Task: estimate the r2SCAN+rVV10 result for the reaction SiH2* → SiH* + H* (decomposition of an adsorbed fragment; the group's H moves to a surface Si atom that is two bonds from its site) bridging the two atoms of one dimer (Si and Si) on otherwise clean Si(001)-2×1 with its in-plane lattice constant strained by −3.0% (2.22 nm² cell).
Answer: TS distance between the H and Si atoms that become bonded 1.66 angstrom, transition-state interatomic distance of the Si–H bond broken in the reaction 2.05 angstrom and lower bound on the imaginary frequency of the transition state 790 cm⁻¹